1. orthorhombic IrCu2Al4 in Cmmm, no. 65: OFR2 density of states within about 0.2 eV of the Fermi energy 0.239 states/eV per atom
2. orthorhombic NiSi (nickel monosilicide) in Pmmn, no. 59, at the lattice parameters of NiAl: LDA density of states within about 0.2 eV of the Fermi energy 0.264 states/eV per atom, ⟨vF⟩ 4.540 10⁵ m/s
3. tetragonal Ti3Au in P4/mmm, no. 123, +2% equibiaxial strain in (001), other strain components zero: PBEsol density of states within about 0.2 eV of the Fermi energy 1.046 states/eV per atom, ⟨vF⟩ 2.044 10⁵ m/s, energy relative to the unstrained structure 11.15 meV per atom, average in-plane normal stress (+ tensile, − compressive) 5.166 GPa
4. inverse Heusler Mn2FeAl in F-43m, on the lattice of Mn2FeGa: r2SCAN density of states within about 0.2 eV of the Fermi energy 0.698 states/eV per atom, ⟨vF⟩ 2.259 10⁵ m/s, spin polarization P close to the Fermi level 10.55 %, maximum local spin moment 3.306 μB
5. tetragonal Nb2Al in I4/mcm, no. 140: rev-vdW-DF2 density of states within about 0.2 eV of the Fermi energy 0.694 states/eV per atom
6. trigonal TiNbAlC in P-3m1, no. 164: WC density of states within about 0.2 eV of the Fermi energy 0.306 states/eV per atom
7. trigonal WRhAl in P3_112, no. 151: WC density of states within about 0.2 eV of the Fermi energy 0.592 states/eV per atom
8. ScZnAg2 in P4mm: HSE06 density of states within about 0.2 eV of the Fermi energy 0.418 states/eV per atom, ⟨vF⟩ 5.318 10⁵ m/s